{"compound": "ordered AlAs0.5Sb0.5", "space_group": "P-4m2", "system": "lattice fixed to that of Ga2AsSb", "method": "PBE+D3(BJ)", "elastic constant C33 [GPa]": 90.79, "elastic constant C44 [GPa]": 43.51, "Poisson's ratio (Hill average)": 0.263, "longitudinal speed of sound in a polycrystal [km/s]": 5.135, "transverse speed of sound in a polycrystal [km/s]": 2.913, "elastic Debye temperature [K]": 325.6}
{"compound": "ZrCrN2", "space_group": "P4/mmm", "system": "ε_biax = +1.5% in the (001) plane", "method": "r2SCAN", "volume [Å³ per atom]": 11.2}